Relaxed structures from a DFT study of interstitial H at the Σ9 (221)[1-10] symmetric tilt grain boundary in diamond-cubic Si

They can include metastable forms and reference structures, such as a clean host or a free molecule. Learned potentials proposed many of the starting structures, and made any amorphous part.

A periodic cell (HSi204, charge -1), relaxed in r2SCAN:
205
Lattice="11.549 0 0 0 11.549 0 0 0 31.0026" pbc="T T T"
Si 2.887 6.937 0.255
Si 6.735 6.937 0.268
Si 10.587 6.937 0.268
Si 0.964 5.622 0.687
Si 4.809 5.622 0.687
Si 8.661 5.623 0.688
Si 0.966 10.049 1.243
Si 4.807 10.049 1.243
Si 8.661 10.051 1.244
Si 2.887 8.781 1.652
Si 6.735 8.794 1.657
Si 10.587 8.794 1.657
Si 2.887 1.539 2.102
Si 6.741 1.539 2.093
Si 10.582 1.539 2.093
Si 0.957 0.334 2.696
Si 4.817 0.334 2.696
Si 8.662 0.328 2.703
Si 0.96 4.843 2.917
Si 4.813 4.843 2.917
Si 8.661 4.837 2.915
Si 2.887 3.547 3.342
Si 6.736 3.543 3.339
Si 10.587 3.543 3.338
Si 6.734 8.043 3.898
Si 10.588 8.043 3.898
Si 2.887 8.055 3.904
Si 8.661 6.747 4.32
Si 0.966 6.751 4.322
Si 4.807 6.751 4.323
Si 0.954 11.241 4.917
Si 4.819 11.241 4.917
Si 8.661 11.207 4.922
Si 2.887 9.98 5.248
Si 6.731 9.935 5.311
Si 10.591 9.935 5.311
Si 2.887 2.889 5.649
Si 6.743 2.883 5.643
Si 10.579 2.883 5.643
Si 0.958 1.64 6.21
Si 4.815 1.64 6.21
Si 8.661 1.623 6.195
H 2.887 7.618 6.368
Si 0.967 6.099 6.596
Si 4.806 6.099 6.597
Si 8.661 6.083 6.593
Si 2.886 4.799 7.031
Si 6.732 4.792 7.018
Si 10.59 4.791 7.018
Si 2.887 9.028 7.354
Si 6.753 9.316 7.565
Si 10.57 9.316 7.566
Si 8.661 8.023 7.946
Si 0.899 8.004 7.976
Si 4.874 8.004 7.976
Si 0.997 0.957 8.482
Si 4.775 0.957 8.483
Si 8.661 0.993 8.482
Si 2.886 11.114 8.819
Si 6.732 11.252 8.913
Si 10.59 11.252 8.913
Si 2.886 4.134 9.304
Si 6.734 4.141 9.299
Si 10.588 4.141 9.299
Si 0.961 2.876 9.854
Si 4.812 2.876 9.854
Si 8.661 2.898 9.866
Si 0.95 7.39 10.214
Si 4.823 7.39 10.214
Si 8.661 7.387 10.193
Si 2.887 6.109 10.572
Si 6.74 6.1 10.585
Si 10.583 6.1 10.585
Si 2.886 10.59 11.136
Si 6.734 10.581 11.184
Si 10.588 10.581 11.184
Si 0.971 9.288 11.606
Si 4.802 9.288 11.606
Si 8.661 9.281 11.601
Si 0.965 2.231 12.16
Si 4.808 2.231 12.16
Si 8.661 2.231 12.167
Si 2.886 0.926 12.574
Si 6.734 0.94 12.59
Si 10.587 0.94 12.59
Si 6.74 5.44 12.802
Si 10.582 5.44 12.802
Si 2.886 5.45 12.793
Si 0.963 4.24 13.399
Si 4.809 4.24 13.399
Si 8.661 4.234 13.412
Si 0.962 8.539 13.845
Si 4.81 8.539 13.845
Si 8.661 8.534 13.843
Si 2.886 7.276 14.254
Si 6.735 7.274 14.253
Si 10.587 7.274 14.253
Si 2.886 0.156 14.808
Si 6.735 0.154 14.815
Si 10.586 0.154 14.815
Si 0.963 10.391 15.238
Si 4.809 10.391 15.238
Si 8.661 10.389 15.235
Si 0.962 4.615 15.758
Si 4.81 4.615 15.757
Si 8.661 4.615 15.766
Si 2.886 5.929 16.177
Si 6.735 5.929 16.179
Si 10.586 5.929 16.178
Si 2.886 1.498 16.738
Si 6.736 1.499 16.741
Si 10.586 1.499 16.741
Si 0.962 2.761 17.149
Si 4.81 2.761 17.149
Si 8.661 2.76 17.154
Si 0.962 10.018 17.595
Si 4.81 10.018 17.595
Si 8.661 10.017 17.593
Si 2.886 11.224 18.2
Si 6.736 11.222 18.2
Si 10.585 11.222 18.2
Si 2.886 6.715 18.402
Si 6.735 6.715 18.403
Si 10.586 6.715 18.403
Si 0.962 8.009 18.831
Si 4.811 8.009 18.831
Si 8.661 8.009 18.831
Si 0.962 3.504 19.392
Si 4.811 3.504 19.392
Si 8.661 3.503 19.395
Si 2.886 4.808 19.811
Si 6.736 4.808 19.811
Si 10.586 4.808 19.811
Si 2.886 0.333 20.419
Si 6.736 0.332 20.418
Si 10.586 0.332 20.418
Si 0.961 1.615 20.806
Si 4.811 1.615 20.806
Si 8.661 1.614 20.807
Si 0.962 8.662 21.134
Si 4.811 8.662 21.134
Si 8.661 8.662 21.134
Si 2.886 9.918 21.697
Si 6.736 9.917 21.697
Si 10.586 9.917 21.697
Si 2.886 5.46 22.086
Si 6.736 5.461 22.086
Si 10.586 5.461 22.086
Si 0.962 6.759 22.526
Si 4.811 6.759 22.526
Si 8.661 6.759 22.526
Si 0.961 2.247 23.052
Si 4.811 2.247 23.052
Si 8.661 2.245 23.052
Si 2.886 3.53 23.451
Si 6.737 3.53 23.45
Si 10.585 3.53 23.45
Si 2.886 10.566 23.977
Si 6.736 10.566 23.977
Si 10.586 10.566 23.977
Si 0.962 0.316 24.416
Si 4.811 0.316 24.416
Si 8.661 0.316 24.416
Si 0.962 7.408 24.806
Si 4.811 7.408 24.806
Si 8.661 7.408 24.806
Si 2.886 8.664 25.369
Si 6.736 8.663 25.369
Si 10.586 8.663 25.369
Si 2.886 4.162 25.696
Si 6.737 4.162 25.695
Si 10.585 4.162 25.695
Si 0.96 5.444 26.083
Si 4.812 5.444 26.083
Si 8.661 5.445 26.086
Si 0.962 0.969 26.692
Si 4.811 0.969 26.692
Si 8.661 0.968 26.691
Si 2.886 2.273 27.11
Si 6.736 2.273 27.108
Si 10.585 2.273 27.108
Si 2.887 9.316 27.672
Si 6.736 9.317 27.672
Si 10.587 9.317 27.672
Si 0.962 10.612 28.101
Si 4.811 10.612 28.101
Si 8.661 10.61 28.099
Si 0.96 6.102 28.301
Si 4.813 6.102 28.301
Si 8.661 6.106 28.305
Si 2.886 7.304 28.902
Si 6.735 7.309 28.911
Si 10.587 7.309 28.911
Si 6.737 3.019 29.35
Si 10.585 3.019 29.35
Si 2.886 3.017 29.353
Si 0.961 4.278 29.763
Si 4.812 4.278 29.763
Si 8.661 4.281 29.763
Si 0.96 11.4 30.325
Si 4.814 11.4 30.325
Si 8.661 11.398 30.322
Si 2.887 1.163 30.745
Si 6.739 1.165 30.739
Si 10.584 1.165 30.739

A periodic cell (HSi204, charge -1), relaxed in r2SCAN:
205
Lattice="11.549 0 0 0 11.549 0 0 0 31.0026" pbc="T T T"
Si 2.887 6.941 0.265
Si 6.736 6.949 0.259
Si 10.584 6.941 0.265
Si 0.961 5.629 0.685
Si 4.816 5.631 0.68
Si 8.656 5.631 0.68
Si 0.961 10.056 1.242
Si 4.809 10.056 1.248
Si 8.662 10.056 1.248
Si 2.885 8.795 1.658
Si 6.736 8.797 1.658
Si 10.587 8.795 1.657
Si 2.877 1.533 2.1
Si 6.736 1.537 2.098
Si 10.595 1.533 2.1
Si 0.961 0.314 2.721
Si 4.809 0.336 2.704
Si 8.663 0.336 2.704
Si 0.961 4.845 2.911
Si 4.816 4.844 2.902
Si 8.655 4.844 2.902
Si 6.736 3.545 3.336
Si 2.893 3.554 3.319
Si 10.578 3.553 3.319
Si 2.889 8.057 3.903
Si 6.736 8.051 3.902
Si 10.583 8.057 3.903
Si 4.811 6.746 4.317
Si 8.662 6.746 4.317
Si 0.962 6.752 4.321
Si 4.809 11.218 4.922
Si 8.662 11.218 4.922
Si 0.961 11.231 4.965
Si 2.886 9.945 5.318
Si 6.736 9.943 5.314
Si 10.585 9.945 5.318
Si 2.896 2.922 5.62
Si 6.736 2.877 5.64
Si 10.576 2.922 5.62
Si 0.961 1.699 6.137
Si 4.802 1.635 6.199
Si 8.67 1.635 6.199
Si 0.962 6.097 6.599
Si 4.819 6.088 6.594
Si 8.653 6.087 6.594
Si 2.891 4.803 7.033
Si 6.736 4.783 7.024
Si 10.581 4.803 7.033
H 0.961 10.917 7.265
Si 2.892 9.31 7.562
Si 6.736 9.299 7.558
Si 10.58 9.31 7.562
Si 4.812 8.018 7.945
Si 8.661 8.018 7.945
Si 0.962 8.036 7.953
Si 0.962 0.724 8.287
Si 4.821 0.989 8.488
Si 8.651 0.988 8.488
Si 2.94 11.215 8.949
Si 6.736 11.237 8.909
Si 10.532 11.214 8.949
Si 2.854 4.112 9.304
Si 6.736 4.146 9.31
Si 10.619 4.112 9.304
Si 0.962 2.761 9.775
Si 4.807 2.898 9.863
Si 8.666 2.898 9.863
Si 0.962 7.38 10.192
Si 4.808 7.38 10.192
Si 8.665 7.38 10.192
Si 2.884 6.088 10.568
Si 6.736 6.11 10.584
Si 10.589 6.088 10.568
Si 2.9 10.578 11.212
Si 6.736 10.575 11.186
Si 10.572 10.578 11.212
Si 0.961 9.277 11.601
Si 4.815 9.266 11.612
Si 8.657 9.266 11.612
Si 0.962 2.236 12.119
Si 4.809 2.23 12.164
Si 8.664 2.23 12.164
Si 2.878 0.946 12.596
Si 6.736 0.938 12.588
Si 10.594 0.946 12.596
Si 2.883 5.441 12.792
Si 6.736 5.443 12.801
Si 10.589 5.441 12.792
Si 0.962 4.225 13.389
Si 4.81 4.238 13.401
Si 8.662 4.238 13.401
Si 0.962 8.532 13.843
Si 4.815 8.524 13.851
Si 8.658 8.524 13.851
Si 2.885 7.268 14.252
Si 6.736 7.265 14.266
Si 10.587 7.268 14.252
Si 6.736 0.15 14.813
Si 2.885 0.156 14.817
Si 10.588 0.156 14.817
Si 0.962 10.387 15.235
Si 4.809 10.387 15.234
Si 8.663 10.387 15.234
Si 0.962 4.607 15.75
Si 4.809 4.609 15.76
Si 8.663 4.609 15.76
Si 2.884 5.922 16.176
Si 6.736 5.916 16.184
Si 10.588 5.922 16.176
Si 2.885 1.494 16.746
Si 6.736 1.495 16.739
Si 10.587 1.494 16.746
Si 0.962 2.759 17.15
Si 4.811 2.756 17.151
Si 8.662 2.756 17.151
Si 0.962 10.013 17.594
Si 4.811 10.014 17.593
Si 8.661 10.014 17.593
Si 2.886 11.217 18.202
Si 6.736 11.219 18.198
Si 10.586 11.217 18.202
Si 2.886 6.711 18.401
Si 6.736 6.711 18.405
Si 10.586 6.711 18.401
Si 0.962 8.005 18.83
Si 4.811 8.006 18.829
Si 8.662 8.005 18.829
Si 0.962 3.502 19.392
Si 4.811 3.501 19.393
Si 8.661 3.501 19.393
Si 2.886 4.806 19.811
Si 6.736 4.805 19.813
Si 10.586 4.806 19.811
Si 2.886 0.33 20.419
Si 6.736 0.33 20.417
Si 10.586 0.33 20.419
Si 0.962 1.613 20.806
Si 4.811 1.613 20.806
Si 8.661 1.613 20.806
Si 0.962 8.66 21.133
Si 4.811 8.661 21.132
Si 8.661 8.661 21.132
Si 2.886 9.916 21.698
Si 6.736 9.916 21.695
Si 10.586 9.916 21.698
Si 2.886 5.46 22.085
Si 6.736 5.459 22.087
Si 10.586 5.46 22.086
Si 0.962 6.758 22.526
Si 4.811 6.758 22.525
Si 8.661 6.758 22.525
Si 0.962 2.246 23.05
Si 4.811 2.246 23.052
Si 8.661 2.246 23.052
Si 2.886 3.53 23.451
Si 6.736 3.529 23.452
Si 10.586 3.53 23.451
Si 2.886 10.566 23.977
Si 6.736 10.567 23.975
Si 10.586 10.566 23.977
Si 0.962 0.317 24.415
Si 4.811 0.316 24.416
Si 8.661 0.316 24.416
Si 0.962 7.408 24.805
Si 4.811 7.409 24.804
Si 8.661 7.409 24.804
Si 2.886 8.663 25.368
Si 6.736 8.664 25.366
Si 10.585 8.663 25.368
Si 2.886 4.163 25.696
Si 6.736 4.163 25.697
Si 10.586 4.163 25.696
Si 0.961 5.446 26.085
Si 4.811 5.446 26.084
Si 8.661 5.446 26.084
Si 0.961 0.971 26.69
Si 4.811 0.97 26.691
Si 8.661 0.97 26.692
Si 2.886 2.275 27.111
Si 6.736 2.274 27.11
Si 10.586 2.275 27.111
Si 2.886 9.319 27.67
Si 6.736 9.321 27.668
Si 10.586 9.319 27.67
Si 0.961 10.614 28.096
Si 4.811 10.613 28.099
Si 8.661 10.613 28.099
Si 0.961 6.106 28.304
Si 4.811 6.107 28.302
Si 8.661 6.107 28.302
Si 2.886 7.311 28.909
Si 6.736 7.314 28.904
Si 10.586 7.311 28.909
Si 2.886 3.018 29.354
Si 6.736 3.018 29.352
Si 10.585 3.018 29.354
Si 0.961 4.28 29.764
Si 4.812 4.281 29.761
Si 8.66 4.281 29.761
Si 0.961 11.398 30.321
Si 4.811 11.399 30.324
Si 8.661 11.399 30.324
Si 2.885 1.163 30.745
Si 6.736 1.164 30.743
Si 10.586 1.163 30.744

A periodic cell (HSi204, charge -1), relaxed in r2SCAN:
205
Lattice="11.549 0 0 0 11.549 0 0 0 31.0026" pbc="T T T"
Si 2.89 6.933 0.263
Si 6.745 6.94 0.26
Si 10.586 6.937 0.261
Si 0.96 5.624 0.683
Si 4.824 5.628 0.678
Si 8.665 5.62 0.688
Si 0.964 10.047 1.238
Si 4.811 10.048 1.246
Si 8.664 10.05 1.248
Si 2.888 8.784 1.656
Si 6.739 8.791 1.657
Si 10.588 8.789 1.657
Si 2.886 1.534 2.103
Si 6.739 1.53 2.1
Si 10.584 1.544 2.099
Si 0.952 0.326 2.69
Si 4.813 0.326 2.704
Si 8.666 0.329 2.705
Si 0.952 4.832 2.903
Si 4.833 4.832 2.896
Si 8.676 4.82 2.909
Si 6.751 3.536 3.338
Si 2.895 3.568 3.307
Si 10.594 3.53 3.374
Si 2.897 8.032 3.897
Si 6.741 8.045 3.901
Si 10.582 8.032 3.897
Si 0.966 6.737 4.31
Si 4.82 6.733 4.308
Si 8.661 6.728 4.312
Si 0.942 11.167 4.885
Si 4.796 11.223 4.925
Si 8.654 11.228 4.928
Si 2.879 9.928 5.296
Si 6.727 9.947 5.302
Si 10.563 9.925 5.298
Si 2.933 2.945 5.6
Si 6.763 2.87 5.641
Si 10.722 2.805 5.662
Si 4.812 1.646 6.189
Si 8.715 1.657 6.186
Si 1.242 1.462 6.269
Si 0.952 6.09 6.588
Si 4.824 6.099 6.591
Si 8.678 6.077 6.591
H 2.629 0.582 6.661
Si 2.891 4.817 7.014
Si 6.746 4.789 7.016
Si 10.596 4.753 6.996
Si 2.877 9.313 7.547
Si 6.735 9.314 7.551
Si 10.581 9.312 7.554
Si 0.957 8.024 7.944
Si 4.808 8.034 7.946
Si 8.659 8.022 7.942
Si 0.923 0.975 8.548
Si 4.797 0.99 8.467
Si 8.649 0.991 8.464
Si 10.553 11.236 8.935
Si 2.869 11.252 8.898
Si 6.725 11.251 8.91
Si 2.88 4.139 9.295
Si 6.733 4.145 9.299
Si 10.581 4.152 9.293
Si 0.944 2.899 9.883
Si 4.81 2.889 9.86
Si 8.66 2.892 9.858
Si 0.956 7.391 10.191
Si 4.807 7.392 10.191
Si 8.655 7.394 10.191
Si 2.881 6.106 10.573
Si 6.731 6.109 10.576
Si 10.579 6.111 10.576
Si 2.89 10.579 11.177
Si 6.73 10.582 11.183
Si 10.574 10.571 11.199
Si 0.963 9.281 11.604
Si 4.807 9.277 11.61
Si 8.65 9.275 11.613
Si 0.961 2.238 12.177
Si 4.805 2.234 12.163
Si 8.657 2.234 12.161
Si 2.884 0.935 12.589
Si 6.731 0.942 12.588
Si 10.582 0.941 12.591
Si 2.882 5.449 12.795
Si 6.732 5.448 12.797
Si 10.582 5.448 12.796
Si 0.958 4.245 13.41
Si 4.806 4.242 13.401
Si 8.657 4.242 13.4
Si 0.957 8.534 13.844
Si 4.811 8.531 13.848
Si 8.653 8.529 13.852
Si 2.883 7.275 14.256
Si 6.731 7.269 14.264
Si 10.581 7.273 14.258
Si 2.884 0.155 14.814
Si 6.733 0.154 14.814
Si 10.582 0.154 14.816
Si 0.959 10.389 15.235
Si 4.808 10.389 15.236
Si 8.657 10.389 15.236
Si 0.958 4.619 15.764
Si 4.806 4.613 15.76
Si 8.658 4.612 15.76
Si 2.884 5.929 16.18
Si 6.733 5.922 16.183
Si 10.581 5.928 16.181
Si 2.884 1.497 16.741
Si 6.733 1.498 16.74
Si 10.584 1.498 16.741
Si 0.959 2.76 17.15
Si 4.808 2.759 17.151
Si 8.659 2.758 17.151
Si 0.959 10.016 17.593
Si 4.809 10.017 17.594
Si 8.658 10.017 17.595
Si 2.884 11.221 18.2
Si 6.734 11.222 18.2
Si 10.584 11.221 18.2
Si 2.885 6.715 18.405
Si 6.734 6.713 18.405
Si 10.583 6.715 18.405
Si 0.96 8.008 18.831
Si 4.81 8.009 18.832
Si 8.658 8.009 18.832
Si 0.96 3.503 19.393
Si 4.809 3.503 19.393
Si 8.659 3.503 19.393
Si 2.885 4.808 19.812
Si 6.734 4.807 19.813
Si 10.584 4.808 19.812
Si 2.885 0.331 20.418
Si 6.735 0.332 20.418
Si 10.585 0.331 20.418
Si 0.961 1.614 20.806
Si 4.81 1.614 20.806
Si 8.66 1.614 20.806
Si 0.961 8.662 21.134
Si 4.81 8.662 21.134
Si 8.659 8.662 21.134
Si 2.885 9.917 21.697
Si 6.735 9.918 21.697
Si 10.585 9.917 21.697
Si 2.886 5.46 22.087
Si 6.735 5.46 22.087
Si 10.585 5.46 22.086
Si 0.961 6.759 22.526
Si 4.811 6.759 22.525
Si 8.66 6.759 22.526
Si 0.961 2.246 23.051
Si 4.811 2.246 23.052
Si 8.661 2.246 23.052
Si 2.886 3.53 23.452
Si 6.736 3.529 23.451
Si 10.585 3.53 23.451
Si 2.886 10.566 23.977
Si 6.736 10.567 23.976
Si 10.586 10.566 23.977
Si 0.962 0.317 24.415
Si 4.811 0.316 24.417
Si 8.661 0.316 24.416
Si 0.962 7.408 24.805
Si 4.811 7.408 24.805
Si 8.661 7.408 24.805
Si 2.887 8.663 25.369
Si 6.736 8.664 25.367
Si 10.586 8.663 25.368
Si 2.887 4.162 25.697
Si 6.737 4.161 25.696
Si 10.586 4.162 25.695
Si 0.962 5.444 26.084
Si 4.812 5.445 26.084
Si 8.661 5.444 26.084
Si 0.963 0.969 26.689
Si 4.812 0.968 26.692
Si 8.662 0.968 26.691
Si 2.887 2.273 27.112
Si 6.737 2.272 27.11
Si 10.586 2.273 27.109
Si 2.887 9.316 27.671
Si 6.737 9.318 27.669
Si 10.587 9.317 27.669
Si 0.963 10.612 28.096
Si 4.812 10.611 28.1
Si 8.662 10.611 28.099
Si 0.963 6.103 28.303
Si 4.814 6.104 28.302
Si 8.662 6.103 28.302
Si 2.888 7.307 28.908
Si 6.739 7.311 28.906
Si 10.587 7.309 28.907
Si 2.888 3.014 29.356
Si 6.739 3.014 29.353
Si 10.586 3.014 29.352
Si 0.962 4.277 29.762
Si 4.814 4.277 29.76
Si 8.663 4.278 29.762
Si 0.961 11.395 30.32
Si 4.812 11.395 30.325
Si 8.662 11.396 30.325
Si 2.886 1.159 30.747
Si 6.737 1.159 30.745
Si 10.586 1.161 30.745

A periodic cell (HSi204, charge -1), relaxed in r2SCAN:
205
Lattice="11.549 0 0 0 11.549 0 0 0 31.0026" pbc="T T T"
Si 2.886 6.933 0.268
Si 6.736 6.932 0.266
Si 10.586 6.932 0.266
Si 0.962 5.618 0.688
Si 4.811 5.618 0.688
Si 8.661 5.618 0.687
Si 0.962 10.045 1.247
Si 4.811 10.045 1.247
Si 8.661 10.048 1.245
Si 2.886 8.784 1.664
Si 6.737 8.786 1.659
Si 10.585 8.786 1.658
Si 2.887 1.529 2.096
Si 6.734 1.532 2.098
Si 10.588 1.532 2.098
Si 0.963 0.323 2.705
Si 4.811 0.323 2.705
Si 8.661 0.33 2.699
Si 0.964 4.832 2.914
Si 4.809 4.832 2.914
Si 8.661 4.831 2.913
Si 2.886 3.532 3.337
Si 6.734 3.539 3.338
Si 10.588 3.539 3.338
Si 2.886 8.039 3.909
Si 6.735 8.042 3.901
Si 10.586 8.042 3.901
Si 0.959 6.735 4.327
Si 4.814 6.735 4.327
Si 8.661 6.739 4.319
Si 0.961 11.212 4.925
Si 4.811 11.212 4.925
Si 8.661 11.219 4.915
Si 2.886 9.931 5.322
Si 6.742 9.937 5.307
Si 10.58 9.937 5.307
Si 2.886 2.895 5.642
Si 6.734 2.882 5.642
Si 10.588 2.882 5.642
Si 0.966 1.629 6.198
Si 4.807 1.629 6.198
Si 8.661 1.63 6.199
Si 0.964 6.085 6.604
Si 4.809 6.085 6.604
Si 8.661 6.082 6.595
Si 6.734 4.79 7.026
Si 10.588 4.79 7.026
Si 2.886 4.794 7.052
Si 6.736 9.296 7.546
Si 10.586 9.296 7.547
Si 2.886 9.293 7.568
Si 8.661 8.021 7.944
Si 0.961 8.016 7.965
Si 4.812 8.016 7.965
Si 0.952 0.97 8.477
Si 4.82 0.97 8.477
Si 8.661 0.988 8.482
H 2.887 6.619 8.646
Si 2.886 11.233 8.912
Si 6.745 11.226 8.907
Si 10.577 11.226 8.907
Si 2.886 4.062 9.306
Si 6.73 4.146 9.311
Si 10.592 4.146 9.311
Si 0.952 2.859 9.875
Si 4.821 2.86 9.875
Si 8.661 2.898 9.867
Si 0.91 7.424 10.217
Si 4.863 7.424 10.216
Si 8.661 7.389 10.191
Si 2.886 6.185 10.271
Si 6.748 6.113 10.592
Si 10.574 6.114 10.592
Si 2.886 10.582 11.192
Si 6.742 10.598 11.192
Si 10.58 10.598 11.192
Si 0.946 9.299 11.622
Si 4.826 9.298 11.622
Si 8.661 9.284 11.603
Si 0.959 2.241 12.181
Si 4.814 2.241 12.181
Si 8.661 2.247 12.175
Si 2.886 0.945 12.591
Si 6.74 0.953 12.6
Si 10.582 0.954 12.6
Si 2.886 5.495 12.639
Si 6.732 5.444 12.804
Si 10.59 5.444 12.804
Si 8.661 4.25 13.411
Si 1 4.276 13.373
Si 4.773 4.276 13.374
Si 8.661 8.534 13.845
Si 0.968 8.536 13.853
Si 4.805 8.536 13.853
Si 2.886 7.248 14.2
Si 6.734 7.278 14.253
Si 10.588 7.278 14.253
Si 2.886 0.157 14.817
Si 6.737 0.153 14.819
Si 10.584 0.153 14.819
Si 0.963 10.39 15.241
Si 4.809 10.39 15.241
Si 8.661 10.388 15.237
Si 0.968 4.619 15.737
Si 4.804 4.619 15.737
Si 8.661 4.62 15.765
Si 2.886 5.938 16.152
Si 6.73 5.928 16.175
Si 10.591 5.928 16.175
Si 2.886 1.504 16.74
Si 6.735 1.503 16.74
Si 10.587 1.503 16.74
Si 0.962 2.77 17.139
Si 4.81 2.77 17.139
Si 8.661 2.763 17.15
Si 0.962 10.022 17.598
Si 4.811 10.022 17.598
Si 8.661 10.019 17.596
Si 2.886 11.228 18.2
Si 6.736 11.226 18.2
Si 10.585 11.226 18.2
Si 2.886 6.716 18.386
Si 6.733 6.717 18.399
Si 10.588 6.717 18.399
Si 0.964 8.01 18.828
Si 4.808 8.01 18.828
Si 8.661 8.008 18.829
Si 0.963 3.507 19.385
Si 4.81 3.507 19.385
Si 8.661 3.507 19.392
Si 2.886 4.814 19.802
Si 6.734 4.811 19.807
Si 10.587 4.811 19.807
Si 2.886 0.336 20.419
Si 6.736 0.335 20.418
Si 10.586 0.335 20.418
Si 0.962 1.619 20.803
Si 4.811 1.619 20.803
Si 8.661 1.618 20.806
Si 0.962 8.663 21.131
Si 4.81 8.663 21.131
Si 8.661 8.663 21.132
Si 2.886 9.919 21.695
Si 6.736 9.918 21.695
Si 10.586 9.918 21.695
Si 2.886 5.461 22.08
Si 6.735 5.461 22.083
Si 10.586 5.461 22.083
Si 0.962 6.76 22.523
Si 4.81 6.76 22.523
Si 8.661 6.759 22.523
Si 0.962 2.248 23.049
Si 4.811 2.248 23.049
Si 8.661 2.248 23.052
Si 2.886 3.532 23.448
Si 6.736 3.532 23.45
Si 10.586 3.532 23.45
Si 2.886 10.566 23.976
Si 6.736 10.566 23.975
Si 10.586 10.566 23.975
Si 0.962 0.317 24.414
Si 4.811 0.317 24.414
Si 8.661 0.316 24.415
Si 0.962 7.407 24.804
Si 4.811 7.407 24.804
Si 8.661 7.407 24.804
Si 2.886 8.662 25.367
Si 6.736 8.662 25.367
Si 10.586 8.662 25.367
Si 2.886 4.161 25.695
Si 6.736 4.162 25.696
Si 10.586 4.162 25.696
Si 0.962 5.444 26.085
Si 4.811 5.444 26.085
Si 8.661 5.444 26.085
Si 0.962 0.967 26.69
Si 4.811 0.967 26.69
Si 8.661 0.967 26.69
Si 2.886 2.272 27.109
Si 6.736 2.272 27.109
Si 10.586 2.272 27.109
Si 2.886 9.314 27.671
Si 6.736 9.314 27.671
Si 10.586 9.314 27.671
Si 0.961 10.608 28.098
Si 4.811 10.608 28.098
Si 8.661 10.609 28.099
Si 0.962 6.102 28.305
Si 4.811 6.102 28.305
Si 8.661 6.101 28.304
Si 2.886 7.307 28.912
Si 6.736 7.306 28.91
Si 10.586 7.306 28.91
Si 2.886 3.012 29.353
Si 6.735 3.013 29.352
Si 10.586 3.013 29.352
Si 0.962 4.275 29.763
Si 4.811 4.275 29.763
Si 8.661 4.274 29.763
Si 0.962 11.391 30.324
Si 4.811 11.391 30.324
Si 8.661 11.395 30.324
Si 2.886 1.156 30.742
Si 6.735 1.158 30.742
Si 10.587 1.158 30.742
